## α-cristobalite SiO2(101) surface with 4.9 single silanol groups per nm², band of the Si-O stretch of O bonded to Hf and Si (one mode per cell) at the reacting site before the step O-Hf(C5H5)(NMe2)(OH)* + H2O → O-Hf(C5H5)(OH)2* + HNMe2 (earlier: HfCp(NMe2)3 binds at O-H and loses NMe2 as HNMe2, then H2O replaces the grafted group's NMe2 with OH, releasing HNMe2), cell area 1.6 nm²
r2SCAN+rVV10 results
remark: such values missed their lab check in r2SCAN+rVV10
harmonic normal-mode frequency: 1028 cm-1
harmonic freq. (deuterated, H → D): 1025 cm-1